r2SCAN gives NaHgCdF$_6$ (Pc) an absolute value of the nuclear quadrupole coupling constant of mercury of 92.5 MHz and a highest zero-field quadrupole resonance frequency of the Hg nuclei of 52.6 MHz.

r2SCAN+rVV10 predicts that RuIrBi$_6$ (C2/m) has an absolute value of the nuclear quadrupole coupling constant of iridium of 50.5 MHz and a highest zero-field quadrupole resonance frequency of the Ir nuclei of 25.2 MHz.

r2SCAN predicts that SrIrPtAl$_5$ (Imm2) has an absolute value of the nuclear quadrupole coupling constant of iridium of 90.4 MHz and a highest zero-field quadrupole resonance frequency of the Ir nuclei of 47.4 MHz.

r2SCAN+rVV10 predicts that CsHg$_2$AuCl$_8$ (P$\bar{1}$) has an absolute value of the nuclear quadrupole coupling constant of mercury of 490 MHz, a highest zero-field quadrupole resonance frequency of the Hg nuclei of 246 MHz, an electric field gradient V$_{zz}$ at Au of -7.56 ×10²¹ V/m², a (V$_{xx}$ − V$_{yy}$)/V$_{zz}$ at the Au site of 0.15, an absolute value of the nuclear quadrupole coupling constant of gold of 100 MHz and a highest zero-field quadrupole resonance frequency of the Au nuclei of 50.2 MHz.

r2SCAN+rVV10 gives SnHgCu2Te2Se2 (Fmm2, #42) an absolute value of the nuclear quadrupole coupling constant of mercury of 33.2 MHz and a highest zero-field quadrupole resonance frequency of the Hg nuclei of 17.6 MHz.

r2SCAN gives NbAuGa (P2$_1$/m) an absolute value of the nuclear quadrupole coupling constant of gold of 44.0 MHz and a highest zero-field quadrupole resonance frequency of the Au nuclei of 22.0 MHz.

r2SCAN gives Sr$_8$Zn$_2$Ga (C2/m) an absolute value of the nuclear quadrupole coupling constant of gallium of 13.0 MHz and a highest zero-field quadrupole resonance frequency of the Ga nuclei of 6.87 MHz.

r2SCAN predicts that Sr$_2$AuGa$_3$Al$_4$ (P$\bar{4}$m2) has an absolute value of the nuclear quadrupole coupling constant of gold of 253 MHz and a highest zero-field quadrupole resonance frequency of the Au nuclei of 126 MHz.

r2SCAN predicts that LaIrPdGa$_2$ (P4/nmm) has an absolute value of the nuclear quadrupole coupling constant of iridium of 158 MHz and a highest zero-field quadrupole resonance frequency of the Ir nuclei of 79.1 MHz.

r2SCAN predicts that MoIrPt (Imm2) has an absolute value of the nuclear quadrupole coupling constant of iridium of 132 MHz, a highest zero-field quadrupole resonance frequency of the Ir nuclei of 67.2 MHz, an electric field gradient V$_{zz}$ at Pt of -6.26 ×10²¹ V/m² and a (V$_{xx}$ − V$_{yy}$)/V$_{zz}$ at the Pt site of 0.68.

r2SCAN predicts that Hf$_5$Ni$_2$Ir (I4/mcm) has an absolute value of the nuclear quadrupole coupling constant of iridium of 54.0 MHz and a highest zero-field quadrupole resonance frequency of the Ir nuclei of 27.0 MHz.

r2SCAN gives SrIrO$_4$ (Cmc2$_1$) an absolute value of the nuclear quadrupole coupling constant of iridium of 407 MHz and a highest zero-field quadrupole resonance frequency of the Ir nuclei of 229 MHz.

r2SCAN gives ScHfIrAu (P4mm) an absolute value of the nuclear quadrupole coupling constant of hafnium of 229 MHz, a highest zero-field quadrupole resonance frequency of the Hf nuclei of 49.0 MHz, an electric field gradient V$_{zz}$ at Ir of -7.30 ×10²¹ V/m², a (V$_{xx}$ − V$_{yy}$)/V$_{zz}$ at the Ir site of 0.00, an absolute value of the nuclear quadrupole coupling constant of iridium of 144 MHz and a highest zero-field quadrupole resonance frequency of the Ir nuclei of 72.1 MHz.

r2SCAN gives La$_2$Pd$_3$AuGe$_4$ (P$\bar{4}$m2) an absolute value of the nuclear quadrupole coupling constant of gold of 63.8 MHz and a highest zero-field quadrupole resonance frequency of the Au nuclei of 31.9 MHz.

r2SCAN gives MgAu$_6$Zn$_8$ (R$\bar{3}$) an absolute value of the nuclear quadrupole coupling constant of gold of 135 MHz and a highest zero-field quadrupole resonance frequency of the Au nuclei of 68.9 MHz.

r2SCAN+rVV10 gives C$_{10}$H$_{18}$AuClCuN$_4$O$_4$ (C222$_1$) an absolute value of the nuclear quadrupole coupling constant of gold of 1259 MHz and a highest zero-field quadrupole resonance frequency of the Au nuclei of 630 MHz.

r2SCAN gives Sc$_3$OsAl$_3$Si$_2$ (P$\bar{6}$2m) an absolute value of the nuclear quadrupole coupling constant of osmium of 22.3 MHz and a highest zero-field quadrupole resonance frequency of the Os nuclei of 11.2 MHz.

r2SCAN gives BaAu$_2$In (R$\bar{3}$m) an absolute value of the nuclear quadrupole coupling constant of gold of 333 MHz and a highest zero-field quadrupole resonance frequency of the Au nuclei of 166 MHz.

r2SCAN predicts that LaIrIn$_3$ (Pnma) has an absolute value of the nuclear quadrupole coupling constant of iridium of 74.3 MHz and a highest zero-field quadrupole resonance frequency of the Ir nuclei of 37.2 MHz.

r2SCAN+rVV10 gives C10H10AuClN2S2 (C2/c) an absolute value of the nuclear quadrupole coupling constant of gold of 834 MHz and a highest zero-field quadrupole resonance frequency of the Au nuclei of 428 MHz.

r2SCAN+rVV10 predicts that LiAuBr$_4$ (P2$_1$/c) has an absolute value of the nuclear quadrupole coupling constant of gold of 40.5 MHz and a highest zero-field quadrupole resonance frequency of the Au nuclei of 21.5 MHz.

r2SCAN+rVV10 predicts that Ir$_3$AuBi$_8$ (R$\bar{3}$) has an absolute value of the nuclear quadrupole coupling constant of gold of 201 MHz and a highest zero-field quadrupole resonance frequency of the Au nuclei of 101 MHz.

r2SCAN gives Pd$_3$AuGa$_4$ (R3) an absolute value of the nuclear quadrupole coupling constant of gold of 14.0 MHz and a highest zero-field quadrupole resonance frequency of the Au nuclei of 6.98 MHz.

r2SCAN predicts that Mg2IrZn (Pmmn) has an absolute value of the nuclear quadrupole coupling constant of iridium of 101 MHz and a highest zero-field quadrupole resonance frequency of the Ir nuclei of 57.5 MHz.

r2SCAN predicts that Sr$_2$PdAuGa$_4$ (Amm2) has an absolute value of the nuclear quadrupole coupling constant of gold of 179 MHz and a highest zero-field quadrupole resonance frequency of the Au nuclei of 103 MHz.

r2SCAN gives Sr$_2$NiPt$_4$Sb$_3$ (P$\bar{4}$m2) an absolute value of the nuclear quadrupole coupling constant of nickel of 4.06 MHz and a highest zero-field quadrupole resonance frequency of the Ni nuclei of 2.14 MHz.

r2SCAN gives Li2HgGeO4 (I-42m) an absolute value of the nuclear quadrupole coupling constant of mercury of 205 MHz, a highest zero-field quadrupole resonance frequency of the Hg nuclei of 102 MHz, an electric field gradient V$_{zz}$ at Ge of -0.85 ×10²¹ V/m², an absolute value of the nuclear quadrupole coupling constant of germanium of 4.02 MHz and a highest zero-field quadrupole resonance frequency of the Ge nuclei of 0.670 MHz.

r2SCAN gives SrIrGa (P$\bar{6}$m2) an absolute value of the nuclear quadrupole coupling constant of iridium of 208 MHz and a highest zero-field quadrupole resonance frequency of the Ir nuclei of 104 MHz.

r2SCAN gives LaAuH (P4/nmm) an absolute value of the nuclear quadrupole coupling constant of gold of 63.3 MHz and a highest zero-field quadrupole resonance frequency of the Au nuclei of 31.7 MHz.

r2SCAN predicts that Ca$_2$LaIr (Pnma) has an absolute value of the nuclear quadrupole coupling constant of lanthanum of 18.9 MHz, a highest zero-field quadrupole resonance frequency of the La nuclei of 4.06 MHz, an electric field gradient V$_{zz}$ at Ir of -22.6 ×10²¹ V/m², a (V$_{xx}$ − V$_{yy}$)/V$_{zz}$ at the Ir site of 0.73, an absolute value of the nuclear quadrupole coupling constant of iridium of 447 MHz and a highest zero-field quadrupole resonance frequency of the Ir nuclei of 242 MHz.

r2SCAN gives SrIrGeSi$_2$ (I4mm) an absolute value of the nuclear quadrupole coupling constant of iridium of 34.8 MHz and a highest zero-field quadrupole resonance frequency of the Ir nuclei of 17.4 MHz.

r2SCAN predicts that BaAuZn2Ga (Imm2) has an absolute value of the nuclear quadrupole coupling constant of gold of 377 MHz and a highest zero-field quadrupole resonance frequency of the Au nuclei of 195 MHz.